{"compound": "O-vacancy complex with 2 N in place of 2 neighboring O, near the interface between amorphous SiO2 and the amorphous InGaZnO4 beneath it", "system": "6.4 Å into the a-InGaZnO4 from interface 1", "method": "TASK", "remark": "one site in one model; the defect moves or rebonds away from this site; an unsure charge correction; the same calculation in HSE06 missed its lab check", "transition level above valence band of amorphous InGaZnO4 (+6/+5) [eV]": 1.41}